DFT results

LAK on r2SCAN geometries gives an O atom (bonded to 3 In and 1 Zn; 3.36 Å from the defect) at an O vacancy with one H 2.3 Å away (charge -1; as H on metal; the missing O was bonded to 1 In and 3 Zn; the metals nearest to the vacant site are In at 1.5 Å, Zn at 1.7 Å, Zn at 1.9 Å, Zn at 2.4 Å and Zn at 3.4 Å) in In-Zn-O in the amorphous phase (In:Zn at. ratio 1:1) (remark: such values missed their lab check; a learned potential made the glass; it may ionize in a larger cell; metals trap two of the electrons, and in HSE06 such forms are almost never as stable as charge +1) a C_Q (e²qQ/h) of ¹⁷O of -1.53 MHz.
PBE0-D3(BJ)/SMD//B3LYP-D4 predicts that the combined attack of H₃PO₄(aq) and H₃O⁺(aq) that cleaves the Si–N bond in silicon nitride modeled as the cluster Si(NHSiH₃)₃-NH₂ (reactants plus 3 explicit H2O, preformed etchant complex conc. 1 M, associative mechanism) (remark: this method missed its lab check) has a ΔG(separated reactants → product complex) at 25 °C of -89.2 kJ/mol.
LAK on r2SCAN geometries gives an O atom (bonded to 4 Zn; 3.32 Å from the defect) at interstitial H (charge -1; as H on metal; nearest metals Zn at 1.6 Å, Zn at 1.8 Å, Ga at 3.2 Å, Ga at 3.4 Å and Zn at 3.5 Å) in Ga-Zn-O in the amorphous phase (Ga:Zn at. ratio 1:2) (remark: such values missed their lab check; a learned potential made the glass; usually not the lowest form at this charge; includes a lasting rearrangement of the glass) a C_Q (e²qQ/h) of ¹⁷O of 1.28 MHz.
RPBE//rev-vdW-DF2 predicts that the reaction SiH3CH3* → SiH2CH3* + H* on Si-terminated hexagonal MoSi2(10-11) has an apparent activation energy relative to the gas-phase reactant of 0.84 eV.
r2SCAN on HSE06 geometries gives the (F_O–S_O) defect complex in α-quartz silica (P3₂21) (charge 0, spin 1/2, about C1 symmetry, nucleus: O with 2 Si at 1.61 Å, 5.04 Å from the atom with the most spin) (remark: this charge is never the stable one; in a test radical the isotropic part was over 25% off the all-electron value) a Fermi contact hyperfine coupling a_iso of ¹⁷O of -4.17 MHz and an anisotropic part b of the ¹⁷O hyperfine interaction (A∥ = a_iso + 2b) of -0.55 MHz.
HSE06 on r2SCAN geometries gives an O atom (of a hydroxyl; neighbours Zn at 2.00 Å (which has 4 O), Zn at 2.05 Å (4 O), Zn at 2.06 Å (4 O); H at 0.980 Å; 0.98 Å from the defect) at interstitial H (charge -1; as a hydroxyl; nearest metals Zn at 2.3 Å, Zn at 2.4 Å, In at 2.4 Å, Zn at 2.5 Å and Ga at 3.3 Å) in amorphous In-Ga-Zn-O (In:Ga:Zn = 2:1:2) (remark: such values missed their lab check; a learned potential made the glass; it may ionize in a larger cell; metals trap two of the electrons, and in HSE06 such forms are almost never as stable as charge +1) a C_Q (e²qQ/h) of ¹⁷O of -5.25 MHz and a η (EFG) of 0.31.
r²SCAN predicts that an O atom (bonded to 1 In and 2 Ga; 2.44 Å from the defect) at interstitial H (charge -1; as H on metal; nearest metals Ga at 1.5 Å, Ga at 2.6 Å, Ga at 2.7 Å, In at 2.8 Å and Ga at 3.1 Å) in In-Ga-O in the amorphous phase (In:Ga at. ratio 1:5) (remark: such values missed their lab check; a learned potential made the glass; usually not the lowest form at this charge; includes a lasting rearrangement of the glass) has a C_Q (e²qQ/h) of ¹⁷O of 5.37 MHz and a η (EFG) of 0.51.
PBE0-D3(BJ)/SMD//B3LYP-D4 with no outer waters gives the ligand-exchange reaction [Cu(H₂O)₄]⁺ + C₁₀H₈N₂ → [Cu(C₁₀H₈N₂)(H₂O)₂]⁺ + 2 H₂O in aqueous solution (ligand, in any protonation state: 2,2′-bipyridine) (remark: the same calculation in ωB97M-V/SMD missed its lab check; the method's mean absolute error on like measurements is 10.0 log units) a binding constant expressed as log10 K at 25 °C of 12.3.
r2SCAN+rVV10 gives the reaction Hf(CH3COO)4* → Hf vacancy + Hf(CH3COO)4(g) at a top Hf atom (originally bonded to 4 O and 3 Cl) on chlorinated monoclinic HfO2(-111), with 9.2 Cl per nm² (1.31 nm² cell) (remark: not checked against measurements; includes the strain of a crowded layer; may include a rearrangement of the surface) an energy to desorb the etch product of 3.81 eV.
rev-vdW-DF2 on r2SCAN+rVV10 geometries predicts that the reaction Ge-Se + HCl → Ge-Cl + H-Se of one molecule with one Ge-Se bond in GeSe₂ (amorphous) (one site chosen for a low-lying TS, d(Ge–Se) = 2.5 Å, ∠Ge–Se–Ge = 93°, 3 Se on the attacked Ge, 2 Ge on the leaving Se) (remark: the same calculation in r2SCAN+rVV10 missed its lab check on reaction energies; a learned potential made the glass) has a net reaction energy E_rxn (reference: molecule in vacuum and empty glass matrix, negative values favorable) of -0.08 eV.
PBEsol with a finer k-mesh on r2SCAN+rVV10 geometries predicts that an orthorhombic (Pca2_1) ZrO₂(001) ferroelectric capacitor with Ti-terminated TiN(111) electrodes at zero bias (8 cation planes thick, rock-salt TiN strained to fit the film, abrupt single-domain model, polarization counted from cubic fluorite, with 1/2 O added and 1/2 H added for each outermost cation at its top interface, polarized away from the top interface) (remark: the same calculation in HSE06 missed its lab check; a band edge is near the Fermi level in r2SCAN+rVV10, so carriers may spill into the film; electrons in the film probably pin an interface's barrier) has an n-type SBH (polarization away from the interface) of 0.69 eV, an n-type SBH (polarization into the interface) of 0.22 eV, a hole Schottky barrier height with polarization pointing away from the interface of 3.17 eV and a hole barrier height for polarization directed toward the interface of 3.63 eV.
r2SCAN+rVV10 gives the Mo(110)/wz-Al₀.₆₇Sc₀.₃₃N(0001)/Mo(110) heterostructure under short-circuit conditions (8 cation planes thick, ordered alloy with zigzag chains of the rarer cation, bcc Mo strained to fit the film, abrupt single-domain model, with 1/3 H added for each outermost cation at its top interface, polarized toward the top interface, planes counted from the interface that the polarization points away from) (remark: not checked against measurements) a N(E_F) in cation plane 1 of 0.038 per eV per cation, a N(E_F) in cation plane 2 of 0.0042 per eV per cation, a N(E_F) in cation plane 3 of 0.00053 per eV per cation, a N(E_F) in cation plane 4 of 8.3e-05 per eV per cation, a N(E_F) in cation plane 5 of 0.00023 per eV per cation and a N(E_F) in cation plane 6 of 0.0012 per eV per cation.